First-principles data

Compound	Space group	Case	Method	Remark	Result
reaction Ru(EtCp)(dmpd)* → Ru(CH3C(CH)CHC(CH2)CH3)(EtCp)* + H* on Ru(0001) precovered with 3.8 NH per nm²	-	1.59 nm² cell, dmpd: 2,4-dimethylpentadienyl	optB88-vdW//rev-vdW-DF2	the same calculation in rev-vdW-DF2 missed its lab check on clean surfaces' barriers	activation energy from the adsorbed reactant 0.82 eV; ETS(covered) − ETS(clean), both relative to the gas phase 0.82 eV
clean Cu(111)	-	one impact of a neutral 50 eV Ar atom, incident perpendicular to a 0 K slab, targeted 0.1 Å from the uppermost Cu atom, undeflected path passing 0.10 Å from a top Cu atom and 1.36 Å from one 2.1 Å below the top	r2SCAN molecular dynamics	not checked against measurements; a longer run might end differently; one trajectory, not a mean	number of the slab's bonds left broken (between the atoms that remain, after relaxing) 11; number of new bonds in the slab (between the atoms that remain, after relaxing) 11
gas-phase reaction MoOF3 → MoF3 + O	-	-	a collision-limit estimate on r2SCAN-D4//PBE0-D3(BJ)	not checked against measurements	log10 of an upper bound on the high-pressure rate constant in s⁻¹ at 200 °C -50.6; log10 of an upper bound on the high-pressure rate constant in s⁻¹ at 300 °C -38.9; log10 of an upper bound on the high-pressure rate constant in s⁻¹ at 400 °C -30.6
diamond cubic silicon	Fd-3m	iridium interstitial, charge 0, spin 1/2, about Cs symmetry, nucleus: Si with 4 Si at 2.33 to 2.52 Å and 1 Ir at 2.44 Å, 3.96 Å from the atom with the most spin, mean of 2 alike	r2SCAN on HSE06 geometries	-	spin density integrated over the atom's Voronoi cell 0.025 electrons
rutile TiO2 with 1 Ti replaced by Sn in a supercell of 8 formula units	-	(001) film at -2% biaxial strain, space group Immm	DD-PBE0 on r2SCAN+rVV10 geometries	not checked against measurements; functionals give different space groups	computed bandgap 3.22 eV
freestanding (011)-oriented monoclinic HfO2 (P21/c) thin film with a thickness of 8 cation layers	-	3 NH3 adsorbed on each surface per 37 Å² cell	r2SCAN+rVV10	not checked against measurements; sensitive to the arrangement of H	average bond length of NH2 bonded to 2 cations on the surface with the higher vacuum level 2.25 Å; average Bader charge of NH2 bridging 2 cations on the termination with the higher vacuum level -0.63 e; average cation–NH3 bond length for NH3 coordinated to 1 cation on the higher-vacuum-level face 2.41 Å; average Bader charge q(NH3) at sites with 1 nearest-neighbour cation on the face of higher vacuum level 0.04 e; mean bond distance from O to its 3 nearest-neighbor cations at the surface where the vacuum level is higher 2.11 Å; average net Bader charge of O with 3 cation neighbors at the face with the higher E_vac -1.32 e
copper film strained to the in-plane lattice constant of bare, tungsten-terminated WC(0001)	-	-	RPBE	the same calculation in r2SCAN+rVV10 missed its lab check on wetting	ΔEf (ML 1) per atom vs. unstrained bulk metal, negative for wetting -0.24 eV; ΔE per atom for adding monolayer 2 from unstrained bulk metal 0.02 eV; ΔE per atom for adding monolayer 3 from unstrained bulk metal 0.13 eV; first-monolayer wetting energy per unit area relative to the bulk metal (negative = wetting) -0.52 J/m2; Eb per atom at 1 ML vs. free atoms (positive = bound) 3.28 eV
an adatom of I on free-standing monolayer 2H-MoS2	-	-	HSE06	such sites, shapes and spins missed their lab check	vertical height of I above the outermost atomic layer of the monolayer, charge state 0 2.88 Å; Bader (QTAIM) charge of the I atom, q = 0 -0.12 e; total spin moment, charge state -1 0.0 μ_B; dNN(I–S), q = -1 3.41 Å; vertical height of I above the outermost atomic layer of the monolayer, charge state -1 2.90 Å; Bader (QTAIM) charge of the I atom, q = -1 -0.61 e